Calculated properties

W(110) with half a monolayer of O adsorbed at three-fold hollows in a (2×1) pattern, F atom (in F5Mo; bonded to Mo; F-Mo 1.85 Å; one of 2 alike) of reacted MoF6 (split into F5Mo (on O and W) and F (on W)), at a coverage of 0.88/nm² / PBEsol ΔSCF on r2SCAN+rVV10 geometries (remark: not checked against measurements; other products may be lower) / F 1s BE shift (after adding the work function of the surface without adsorbates, reference: F attached to Mo in MoF6 vapor): -4.10 eV
cubic zinc blende AlN with As replacing 8.33% of the anions, Al48N44As4 supercell, zero stress / DFT (LDA) (remark: not checked against measurements) / a: 4.437 Å
reaction Ni(iPr-amd)2* → Ni(iPr-amd)* + iPr-amd* on Ni/Si-terminated NiSi(111) precovered with 3.9 I per nm², 1.54 nm² cell, iPr-amd: N,N'-diisopropylacetamidinate / rev-vdW-DF2 (remark: this method missed its lab check on clean surfaces' barriers; the surface itself rearranges; the layer rearranges into a higher form than its reference, and a lower one may exist; close to its periodic image, so may depend on the cell's size; the path may rise further; a lower path may have been missed; getting through the layer probably has a higher barrier; only an estimate, as no saddle converged) / ETS − EIS, with the adsorbed reactant as initial state: 0.41 eV / ETS − E(gas-phase reactant): -1.02 eV
amorphous In-Ga-Zn-O (In:Ga:Zn = 10:1:1), In atom (bonded to 6 O; 3.89 Å from the defect) at interstitial H (charge -1; as H on metal; nearest metals In at 1.9 Å, In at 2.0 Å, Zn at 2.5 Å, In at 3.0 Å and In at 3.6 Å) / HSE06 on r2SCAN geometries (remark: such values missed their lab check, which had only other elements; a learned potential made the glass; usually not the lowest form at this charge; the sign means little, as η is near 1) / QCC C_Q for In-115: -180 MHz
Ga7AlAs8 [F-43m], substitutional P on the Al site, ordered structure, atoms exchanged with the bulk elements / DFT-HSE06 (remark: not checked against measurements) / midgap formation energy: 3.07 eV / defect charge state q (EF at midgap): 1 e / formation energy (charge +2, Fermi level at VBM): 1.59 eV / formation energy (charge +1, Fermi level at VBM): 2.33 eV / formation energy (charge 0, Fermi level at VBM): 3.39 eV
4H-SiC, defect pair of substitutional P on the C site and a C self-interstitial, C_h site, net magnetic moment 0 μB at q = +3 and 1 μB at q = +2, not the lowest-energy form but a metastable one at q = +2 / DD-r2SCAN (remark: it has rearranged away from the named sites; the pair isn't bound at some charges; such values missed their lab check) / Franck–Condon relaxation energy in charge state +3 after a vertical transition from charge state +2: 0.87 eV / Huang-Rhys parameter for charge state +3, from the relaxed geometry of charge state +2: 15 / ħω_eff, charge state q = +3, along the +3/+2 configuration coordinate: 55 meV / Franck–Condon relaxation energy in charge state +2 after a vertical transition from charge state +3: 0.65 eV / Huang-Rhys parameter for charge state +2, from the relaxed geometry of charge state +3: 12 / ħω_eff, charge state q = +2, along the +3/+2 configuration coordinate: 52 meV
one Sb atom filling a single Ti vacancy 3.1 Å beneath the Si/Ti-terminated (210) facet of TiSi, lattice parameters b < c < a / r2SCAN+rVV10 on rescaled rev-vdW-DF2 geometries (remark: the same calculation in rev-vdW-DF2 missed its lab check on pure metals) / substitutional incorporation energy (Sb source: gaseous SbH3 minus 3/2 H2, Ti sink: crystalline Ti): 3.18 eV / ΔE_seg (this site minus the equivalent site at 5.1 Å depth): -0.85 eV
W substituting for Ru at the Σ3 (111)[1-10] symmetric tilt grain boundary in CsCl-type RuAl, 3.24 solute atoms per nm² / LAK + Landauer transport (remark: the same calculation in r2SCAN missed its lab check on pure metals' clean boundaries; may not be converged) / increase in resistance-area product over the clean boundary: 0.79 fΩ m² / specific resistance (resistance × area): 2.32 fΩ m² / mean reflection coefficient for electrons: 76.3 % / Landauer–Büttiker conductance per unit area: 0.3286 ×10¹⁵ S/m²
baddeleyite (ZrO2), substitutional Cr on the Zr site, charge -1, spin 3/2, about C1 symmetry, nucleus: O with 1 Cr at 1.93 Å and 2 Zr at 2.02 to 2.14 Å, 1.93 Å from the atom with the most spin / r2SCAN on HSE06 geometries / ¹⁷O NQCC: -1.90 MHz / Voronoi spin population of the atom: 0.030 electrons
elementary step CHCHCCHCH2CHC* + * → CCHCH2CHCCHC* + H* on Pt(111) / harmonic transition-state theory on optB88-vdW//rev-vdW-DF2 (remark: the same calculation in rev-vdW-DF2 missed its lab check on barriers) / log10(k1/s⁻¹), forward step, T = 200 °C: 4.1 / log10(k1/s⁻¹), forward step, T = 300 °C: 5.7 / log10(k1/s⁻¹), forward step, T = 400 °C: 6.8 / 300 °C reverse rate constant per site at unit coverages, log10(k/s⁻¹): 7.3
bare β-Si3N4(0001), reaction AlMe2* → AlMe* + Me* (further dissociation; following AlMe3 → AlMe2* + Me*; the grafted Al is bonded to three N and one Si of the surface), periodic cell with a 1.50 nm² cross section / r2SCAN+rVV10 (remark: a ligand had already left the adsorbed group, unlike in the equation; the starting fragment isn't quite the equation's) / pre-reaction HOMO level of the slab relative to E_vac: -5.66 eV / vacuum-referenced LUMO level of the slab prior to the reaction: -3.20 eV / μz(TS) − μz(initial surface) per cell with z pointing out of the surface: 0.17 e Å
Bi-doped ZnO (P63mc, 2.78% of Zn sites substituted, 1.2×10²¹ cm⁻³), periodic neutral impurities, r2SCAN lattice of the undoped host, spin-orbit coupling neglected / TASK on r2SCAN geometries (remark: not checked against measurements) / ΔE of the lowest split CBM level (doped minus undoped): -2.351 eV / spectral weight (split conduction band edge, lowest level): 15 % / conduction band edge shift ΔEc on doping (second-lowest split level): 0.245 eV / spectral weight of the first excited sublevel of the split conduction band minimum (CBM): 81 %
Si, defect pair of Se at a substitutional site and Te at a substitutional site, N↑ − N↓ equivalent to 1 μB at q = +1 and 0 μB at q = 0 / DFT-HSE06 (remark: depends on the cell's size) / ε(0/1+) − Ev: 1.05 eV / Ec − ε(0/1+): 0.09 eV
SiH3CH3* → SiH2CH3* + H* on Co/Si-terminated CoSi(100) with 3.4 preadsorbed CH2CHCH2 per nm², simulation cell of 1.17 nm² in the surface plane / RPBE//rev-vdW-DF2 (remark: not checked against measurements; the layer rearranges into a higher form than its reference, and a lower one may exist) / reaction energy relative to isolated adsorbed species, without coadsorbate interactions: 0.06 eV
hydroxylated m-HfO2(-111) surface (OH coverage: 2.3 nm⁻² terminal, 2.3 nm⁻² bridging), band of the bend of OH bonded to two Hf (mixed with the symmetric Hf-O stretch of OH bonded to two Hf; antisymmetric Hf-O stretch of O bonded to four Hf; the 7th highest in wavenumber of 7 such; one mode per cell) at the reacting site before the step O-H* + O-Hf(OH)3* → (O)2Hf(OH)2* + H2O (earlier: HfCl4 binds at O-H and loses Cl as HCl, then H2O replaces the grafted group's Cl with OH, releasing HCl (three times)), lateral cell size 1.3 nm² / r2SCAN+rVV10 (remark: not checked against measurements; less sure, as it couples to atoms that were held) / IIR per cell (E ⊥ surface): 0.6 km/mol
thermal ALD of MoSi2 on Si-terminated tetragonal MoSi2(112) from Mo(N(CH3)2)4, then SiH3CH3, doses: 10 Pa for 2 s then 100 Pa for 10 s, with 5 s purges / a mean-field microkinetic model on r2SCAN+rVV10//rev-vdW-DF2 (worse than guessing on published processes) (remark: this model missed its lab check; growth from the precursor alone may be false; the model has no sink for the precursor's carbon, so any that stays limits growth; saturation is unsure, as dense layers rebuild the surface; unlimited, CVD-like growth from an endless supply of gas, off the film's composition) / net Mo loading per cycle at T = 400 °C: 1100 atoms/nm² / net Si loading per cycle at T = 400 °C: 820 atoms/nm²
bare C-type (bixbyite) In2O3(111), band of the skeletal bend at Mo bonded to Cl and three O (mixed with the skeletal bend at In bonded to six O; one mode per cell) at the reacting site after the step MoO2Cl2 → MoO2Cl* + Cl*, lateral cell size 1.8 nm² / r2SCAN+rVV10 (remark: such values missed their lab check in r2SCAN+rVV10; other bonds also changed, which the equation doesn't show; noisy force constants; the product may have lower forms) / harm. freq.: 329 cm⁻¹
Fe_6 cluster on the clean ZrN(100) surface, unreacted on the surface / r2SCAN+rVV10 (remark: this method missed its lab check; its magnetic state differs between methods; the flat form isn't level) / energy of the non-flat (heaped or upright) geometry referenced to the flat-lying geometry: -0.60 eV
bare (010)-oriented β-Ga2O3 surface, Mo atom (bonded to 2 O and 2 Cl, and to 2 O of the surface) of intact adsorbed MoO2Cl2, at a coverage of 0.73/nm² / PBEsol ΔSCF on r2SCAN+rVV10 geometries (remark: not checked against measurements; the surface is metastable, as it has a lower form; at best metastable, as a reacted form is lower; less sure, as electrons probably drifted into a level that the hole pulls down; less sure for a transition metal in a compound) / Mo 3d5/2 XPS chemical shift vs. Mo bonded to 2 O and 2 Cl in MoO2Cl2 vapor: -1.37 eV
2H-WS2 (P63/mmc) with Ge on 2.08% of the S sites (7.7×10²⁰ cm⁻³), bulk layered crystal, periodic array of neutral dopants, at the undoped r2SCAN+rVV10 lattice, site symmetry 3m / r2SCAN+rVV10 (remark: not checked against measurements; another form is close in energy, and other methods may prefer it) / relative change in lattice parameter perpendicular to c at zero stress: -0.094 % / dopant lattice expansion coefficient β = (Δa/a)/N: 1.47 Å³ / computed band gap change due to dopant-induced lattice strain alone: 0.029 eV
In-Ga-O in the amorphous phase (In:Ga at. ratio 1:1), In atom (bonded to 4 O; 3.51 Å from the defect) at an O vacancy (charge 0; the missing O was bonded to 1 In and 2 Ga; nearest metals Ga at 1.5 Å, Ga at 1.7 Å, In at 2.3 Å, In at 3.5 Å and In at 3.6 Å) / LAK on r2SCAN geometries (remark: such values missed their lab check, which had only other elements; a learned potential made the glass) / QCC C_Q for In-115: 315 MHz
In-Zn-O in the amorphous phase (In:Zn at. ratio 1:1), Zn atom (bonded to 4 O; 2.50 Å from the defect) at interstitial H (charge -1; as a hydroxyl; nearest metals Zn at 2.4 Å, Zn at 2.5 Å, Zn at 2.6 Å, Zn at 2.8 Å and In at 3.3 Å) / DFT-r2SCAN (remark: not checked against measurements; a learned potential made the glass; it may ionize in a larger cell; metals trap two of the electrons, and in HSE06 such forms are almost never as stable as charge +1; without the cell's charged background, about 0.2 eV higher per unit of positive charge; with the core hole its sign may differ) / initial-state chemical shift of the Zn 1s binding energy from its mean in the defect-free film: 0.16 eV / initial-state contribution to the Zn 1s binding energy shift, referenced to the same atom with no defect present: 0.47 eV
SiH2Cl2/Cl-covered GaN(0001), 3 Cl per 4 top Ga, not dissociated, surface concentration 0.95E14 cm-2 / r2SCAN+rVV10 (remark: not checked against measurements; the slab has an unscreened polarization field) / Ead (negative values indicate attraction to the surface): -0.29 eV
interstitial zinc near the interface between amorphous HfO2 and the underlying amorphous InGaZn4O7, 1.0 Å into the amorphous InGaZn4O7 from interface 2, bonded to 4 O at charge +2 / TASK (remark: one site in one model; shallow levels aren't counted; includes a wider rearrangement of the stack; the defect moves or rebonds away from this site) / only stable charge state within the gap of amorphous InGaZn4O7: 2 e